DFT results

Compound; Space group; Case; Functional; Total energy per atom referenced to zero strain [meV/atom]; Uniaxial stress (tension positive) [GPa]
cubic Co₂FeSi; Fm-3m; -2.4% uniaxial strain along [001]; MACE-MPA-0 (machine-learned potential); 2.216; -2.888